Calculated properties

* In3ZnRh2Mg3 (P-62m): r²SCAN resistivity times mean free path along worst axis 15.4 ×10⁻¹⁶ Ω m²
* Hf6CN2 (P-31m): r²SCAN shear modulus 73.5 GPa, Young's modulus 193 GPa, Poisson ratio 0.31, density 13 g/cm³, hydrostatic bulk modulus 172 GPa, universal anisotropy index 5.1
* GaCu3 (Imm2): r²SCAN permittivity at 633 nm (ε1) -13, permittivity at 633 nm (ε2) 11
* InAuSr4 (Pnma): r²SCAN site moments (In) 0.07 μB
* C4H12N2O10Se2V2 (P21/c): r2SCAN+rVV10 shifted to the HSE06 gap onset of direct absorption at 1 per μm 4.30 eV, calculated onset above band gap 0.06 eV, onset of direct absorption at 10 per μm 4.36 eV, direct absorption at 589 nm 0.00 per μm, efficiency of an ideal solar cell 0.5 μm thick by direct absorption 0.0 %
* InAu4Y (Cmmm): r²SCAN field gradient Vzz (Y) -3.67 ×10²¹ V/m², field gradient's asymmetry (Y) 0.06, field gradient Vzz (In) 3.47 ×10²¹ V/m², field gradient's asymmetry (In) 0.87, quadrupole coupling size (In) 64.8 MHz, highest NQR line (In) 10.1 MHz
* Ti3Ni (Cmcm): r²SCAN states at the Fermi level per eV per atom of its element (Ti 3d) 0.77, states at the Fermi level per eV per atom of its element (Ni 3d) 0.40
* Pu2InCsCl8 (P2/m): r2SCAN+U nearest neighbours (Pu–Cl) 2.67 Å, nearest neighbours (In–Cl) 3.15 Å, nearest neighbours (Cs–Cl) 3.36 Å
* ZnBi4O9 (P2/c): r²SCAN nearest neighbours (Zn–O) 1.98 Å, nearest neighbours (Bi–O) 2.07 Å
* Zr2RhGa8 (P4/mmm): r²SCAN interband ε2 (3 eV) 18, interband ε2 (5 eV) 11
* CuAuO2 (R-3m): HSE06 calculated band gap 0.00 eV
* YLaNa2F8 (I-4m2): r²SCAN energy above hull 26 meV/atom, cohesive energy 5.41 eV/atom, density 4.20 g/cm³
* BaPdIn (Pbcm): r²SCAN colour CIELAB (L*) 81, colour CIELAB (a*) -2, colour CIELAB (b*) 13, colour CIELAB (C*) 13
* PdMo2Nb3 (P4/mmm): r²SCAN resistivity times mean free path along worst axis 11.9 ×10⁻¹⁶ Ω m²
* PbAg2Cs3Br9 (P-3m1): r2SCAN+rVV10 interband ε2 (3 eV) 0.33, interband ε2 (5 eV) 2.9
* URbCs2Cl6 (Pmmn): r2SCAN+U quadrupole coupling size (Rb) 8.68 MHz, highest NQR line (Rb) 4.86 MHz